DFT results

Compound; Space group; System; Theory; Remark; Result
MgCdZnO3; P-3m1; -3% uniaxial strain along [0001], other dimensions held; r²SCAN+D4; -; "energy relative to the unstrained cell 9.392 meV/atom; uniaxial stress, positive in tension -9.619 GPa"
zinc-blende CdTe; F-43m; +3% uniaxial strain along [001], other dimensions held; MS2; -; "energy relative to the unstrained cell 4.884 meV/atom; uniaxial stress, positive in tension 1.511 GPa"
rhombohedral ordered Ga₀.₅Al₀.₅N; R3m; +1% strain along [11-20], no Poisson relaxation; DFT (PBEsol); -; "energy relative to the unstrained cell 1.228 meV/atom; uniaxial stress, positive in tension 3.729 GPa"
Cs3NaMoWO8; P3m1; +0.5% biaxial strain in the (0001) plane; vdW-DF3-opt1; -; "energy relative to the unstrained cell 0.024 meV/atom; mean in-plane stress, positive in tension 0.338 GPa"
trigonal Hg₄Zn₂S₃Se₃; P3m1; (0001) plane strained biaxially by -1.5%; DFT (PBEsol); -; "energy relative to the unstrained cell 3.155 meV/atom; mean in-plane stress, positive in tension -1.360 GPa"
orthorhombic PtSi; Pnma; +3% biaxial strain in the (100) plane, other dimensions held; SevenNet-l3i5 (machine-learned potential); -; "energy relative to the unstrained cell 24.93 meV/atom; mean in-plane stress, positive in tension 7.714 GPa"
hexagonal diamond Si; -; (0001) plane strained biaxially by -1.5%; DFT (LDA); -; "energy relative to the unstrained cell 6.570 meV/atom; mean in-plane stress, positive in tension -3.654 GPa"
trigonal ordered Cd₀.₅Zn₀.₅S; P3m1; (0001) plane strained biaxially by +2%; MACE-MPA-0 (machine-learned potential); -; "energy relative to the unstrained cell 5.832 meV/atom; mean in-plane stress, positive in tension 1.961 GPa"
orthorhombic Sc₂SSe₂; Immm; (001) plane strained biaxially by +3%; MS0; -; "energy relative to the unstrained cell 17.42 meV/atom; mean in-plane stress, positive in tension 4.165 GPa"
rhombohedral ZnHgTi₂O₆; R3; uniaxially strained by +1.2% along [0001]; DFT (r2SCAN); -; "energy relative to the unstrained cell 0.848 meV/atom; uniaxial stress, positive in tension 2.009 GPa"
ScAlN2; P-4m2; +1% biaxial strain in the (001) plane; WC; -; "energy relative to the unstrained cell 1.261 meV/atom; mean in-plane stress, positive in tension 1.553 GPa"
trigonal Zn₃S₂Se; P3m1; (0001) in-plane biaxial strain of +3%, no out-of-plane cell relaxation; DFT (LDA); -; "energy relative to the unstrained cell 18.57 meV/atom; mean in-plane stress, positive in tension 5.146 GPa"
In2Bi2Se5; P-3m1; -1.5% biaxial strain in the (0001) plane; DFT (LDA); -; "energy relative to the unstrained cell 3.404 meV/atom; mean in-plane stress, positive in tension -1.342 GPa"
MgAl2O4 spinel; Fd-3m; -2.4% biaxial strain in the (111) plane, other dimensions held; DFT (r2SCAN); -; "energy relative to the unstrained cell 18.91 meV/atom; mean in-plane stress, positive in tension -13.61 GPa"
wurtzite AlP; -; (0001) plane strained biaxially by -1.6%; DFT (PBEsol); -; "energy relative to the unstrained cell 6.343 meV/atom; mean in-plane stress, positive in tension -3.152 GPa"
epsilon-Cu₃Sn; Pmmn; (010) plane strained biaxially by -3.6%; hybrid DFT (HSE06); doubtful; energy relative to the unstrained cell 15.63 meV/atom